DFT results

Formula & Space group & System & Method & Remark & Result \\
\hline
CsSi(P2O7)F & P21 & F-site vacancy, in the growth regime where the defect forms most readily & r2SCAN with HSE06 band edges & - & formation energy with Fermi level at valence band top (charge +1) -2.45 eV; formation energy with Fermi level at valence band top (charge 0) 2.45 eV; formation energy with Fermi level at valence band top (charge -1) 8.08 eV \\
Cd2Ge2As3P & C2 & substitutional Nd on the Cd site & HSE06 & 4f levels left out & transition level above valence band (+1/0) 0.82 eV; transition level below conduction band (+1/0) 0.00 eV \\
brannerite-type ZnV2O6 & - & substitutional Cl on the O site, Wyckoff position 4i (0.35, 0, 0.89) & r2SCAN with HSE06 band edges & - & zero phonon line (hole capture at charge 0) 2.38 eV; relaxation energy (hole capture at charge 0) 0.43 eV; mean phonon energy (hole capture at charge 0) 92 meV; lower bound on the Huang Rhys factor (hole capture at charge 0) 4.7; classical barrier to nonradiative capture (hole capture at charge 0) 2.20 eV; emission peak if radiative (hole capture at charge 0) 1.95 eV \\
h-BN & P63/mmc & Be on B's site next to Mg on B's site & HSE06 & Be_B–Mg_B(-2) has rearranged away from the named sites & binding energy (positive if they attract) (Be_B(-1) + Mg_B(-1) → Be_B–Mg_B(-2)) 0.03 eV \\
NaPr2IrO6 & P21/c & (001) surface, ending in 1.5 O (out of 2 O) over NaIr, from the bulk band edges & r2SCAN & 4f levels left out & electron affinity 4.27 eV \\
SnTe2S6(100) surface & C2/m & Te termination above 2 S, from the bulk band edges & HSE06 & - & ionization potential 5.62 eV \\
magnesium zinc nitride Mg8ZnN6 & P63/mcm & (11-20) surface, Mg6N3 termination above Mg4Zn2N6 & r2SCAN & - & filled surface states above valence top 0.69 eV; empty surface states below conduction bottom 0.31 eV; tensile surface stress averaged over directions 0.8 N/m \\
CaGa4O7 & C2/c & (110) surface, ending in O over Ga and O & r2SCAN & - & outer atoms move out from slab middle (O) 0.01 Å \\
calcium copper iridium oxide Ca3CuIrO6 & C2/c & (110) surface, O termination above Ca, from the bulk band edges & HSE06 & - & electron affinity 2.98 eV \\
tungsten molybdenum selenide WMo3Se8 & P-6m2 & Mo-site vacancy, 2h site at (1/3, 2/3, 0.25), under growth conditions most favorable to the defect & r2SCAN+rVV10 with HSE06 band edges & further charges may be stable & formation energy with Fermi level in mid gap 3.50 eV \\
Mg2GaPN4 & Pmn21 & hole trapped by its own lattice distortion & r2SCAN & - & trapping energy 0.16 eV; level above valence band 0.75 eV; distortion energy 0.59 eV \\
Ca2BN2H(210) surface & Pnma & N termination above H, from the bulk band edges & r2SCAN & - & ionization potential 4.64 eV \\
PdSn4 intermetallic & Ccce & - & r2SCAN & - & states at Fermi level with spin-orbit coupling 0.31 per eV per atom \\
Cr0.75Mn0.25Si & P213 & disordered solid solution & r2SCAN & - & energy of formation -0.21 eV per atom \\
Ga7BN8 & Cm & antisite B on the N sublattice, Wyckoff site 4b, x = 0.08, y = 0.28, z = 0.53 & r2SCAN with HSE06 band edges & further charges may be stable & emission width at 300 K (hole capture at charge -1) 0.42 eV \\
monoclinic HfO2 & - & defect pair of substitutional Ca on the Hf site and substitutional F on the O site & HSE06 & at or just beyond a band edge in HSE06 & transition level above valence band (-1/-2) 5.80 eV; transition level below conduction band (-1/-2) -0.11 eV \\